Relaxed structures from a DFT study of the reaction Sb (adatom) + Si (top layer) → Sb (top layer) + Si (adatom) (an adatom's exchange into the top layer) on clean Si(001)-2×1, strained by −1.5% in its plane

They can include metastable forms and reference structures, such as a clean host or a free molecule. Learned potentials proposed many of the starting structures, and made any amorphous part.

A slab (H32SbSi112, net moment 1 μB), relaxed in r2SCAN+rVV10 with the first 64 atoms held:
145
Lattice="15.1441 0 0 0 15.1441 0 0 0 22.5" pbc="T T F"
H 1.893 0.771 6
H 5.679 0.771 6
H 9.465 0.771 6
H 13.251 0.771 6
H 1.893 3.015 6
H 5.679 3.015 6
H 9.465 3.015 6
H 13.251 3.015 6
H 1.893 4.557 6
H 5.679 4.557 6
H 9.465 4.557 6
H 13.251 4.557 6
H 1.893 6.801 6
H 5.679 6.801 6
H 9.465 6.801 6
H 13.251 6.801 6
H 1.893 8.343 6
H 5.679 8.343 6
H 9.465 8.343 6
H 13.251 8.343 6
H 1.893 10.587 6
H 5.679 10.587 6
H 9.465 10.587 6
H 13.251 10.587 6
H 1.893 12.129 6
H 5.679 12.129 6
H 9.465 12.129 6
H 13.251 12.129 6
H 1.893 14.373 6
H 5.679 14.373 6
H 9.465 14.373 6
H 13.251 14.373 6
Si 1.893 1.893 6.98
Si 5.679 1.893 6.98
Si 9.465 1.893 6.98
Si 13.251 1.893 6.98
Si 1.893 5.679 6.98
Si 5.679 5.679 6.98
Si 9.465 5.679 6.98
Si 13.251 5.679 6.98
Si 1.893 9.465 6.98
Si 5.679 9.465 6.98
Si 9.465 9.465 6.98
Si 13.251 9.465 6.98
Si 1.893 13.251 6.98
Si 5.679 13.251 6.98
Si 9.465 13.251 6.98
Si 13.251 13.251 6.98
Si 0 1.893 8.354
Si 3.786 1.893 8.354
Si 7.572 1.893 8.354
Si 11.358 1.893 8.354
Si 0 5.679 8.354
Si 3.786 5.679 8.354
Si 7.572 5.679 8.354
Si 11.358 5.679 8.354
Si 0 9.465 8.354
Si 3.786 9.465 8.354
Si 7.572 9.465 8.354
Si 11.358 9.465 8.354
Si 0 13.251 8.354
Si 3.786 13.251 8.354
Si 7.572 13.251 8.354
Si 11.358 13.251 8.354
Si 7.552 0.001 9.725
Si 15.13 -0.001 9.731
Si 3.789 3.791 9.739
Si 7.516 3.783 9.721
Si 11.391 3.789 9.736
Si 15.092 3.789 9.739
Si 3.841 7.571 9.726
Si 7.556 7.57 9.72
Si 11.397 7.56 9.704
Si 15.119 7.572 9.713
Si 3.81 11.362 9.726
Si 7.517 11.361 9.72
Si 11.363 11.368 9.709
Si 15.102 11.358 9.727
Si 3.832 15.138 9.742
Si 11.427 15.143 9.731
Si 9.493 0.001 11
Si 9.444 3.785 11
Si 1.904 7.575 10.997
Si 9.488 7.571 11.003
Si 1.885 11.364 11.024
Si 9.44 11.358 11.004
Si 1.903 15.131 11.043
Si 1.86 3.819 11.054
Si 13.25 7.532 11.141
Si 13.214 11.388 11.145
Si 13.289 -0.001 11.206
Si 5.657 3.772 11.18
Si 13.242 3.797 11.219
Si 5.712 7.565 11.179
Si 5.665 11.368 11.184
Si 5.707 15.14 11.196
Si 9.469 1.893 12.346
Si 9.468 5.677 12.347
Si 1.97 9.457 12.337
Si 9.492 9.464 12.349
Si 9.468 13.253 12.345
Si 1.891 1.9 12.371
Si 1.838 5.735 12.397
Si 1.897 13.23 12.408
Si 13.184 9.457 12.458
Si 5.68 1.889 12.616
Si 13.261 1.893 12.628
Si 5.708 5.664 12.588
Si 13.274 5.697 12.649
Si 5.739 9.463 12.577
Si 13.255 13.24 12.625
Si 5.685 13.253 12.621
Si 0.039 9.455 13.635
Si 3.704 5.697 13.821
Si 3.758 9.459 13.825
Si 3.696 1.761 13.905
Si 11.263 1.783 13.892
Si 0.103 1.999 13.92
Si 7.673 1.998 13.889
Si 7.677 5.558 13.894
Si 11.265 5.797 13.889
Si 11.304 9.353 13.883
Si 7.699 9.574 13.883
Si 7.678 13.13 13.893
Si 3.697 13.337 13.903
Si 11.262 13.368 13.886
Si 0.107 5.704 13.991
Si 0.076 13.133 13.962
Si 2.774 3.742 14.63
Si 10.373 3.791 14.631
Si 8.579 7.565 14.622
Si 10.399 11.351 14.622
Si 8.566 15.137 14.63
Si 1.021 15.141 14.683
Si 3.159 11.36 14.995
Si 0.697 7.711 15.147
Si 0.798 11.196 15.139
Si 10.781 0.001 15.391
Si 0.582 3.815 15.375
Si 8.157 3.777 15.39
Si 10.799 7.58 15.383
Si 8.182 11.348 15.388
Si 3.239 15.127 15.388
Sb 3.313 7.579 15.552
Si 14.538 9.497 15.968
